DFT results

Crystal & Symmetry & System & Theory & 600 K Seebeck coefficient when doped to 1e+18 carriers per cubic centimeter [μV/K] & 600 K Seebeck coefficient when doped to 1e+19 carriers per cubic centimeter [μV/K] & 600 K Seebeck coefficient when doped to 1e+20 carriers per cubic centimeter [μV/K] & 600 K Seebeck coefficient when doped to 1e+21 carriers per cubic centimeter [μV/K] \\
\hline
Cd1 Dy2 Ge2 & P4/mbm & conduction-band electrons & HSE06 & 1 & 1 & 1 & 3 \\